Calculations on La$_{2}$Mg$_{6}$Si$_{3}$ in P31m with AM05 yield a density of states within about 0.4 eV of the Fermi level of 0.243 states/eV per atom.
Calculations on Au$_{9}$Sn$_{2}$W in R3 (dopants far apart) with HISS yield a density of states within about 0.4 eV of the Fermi level of 0.376 states/eV per atom.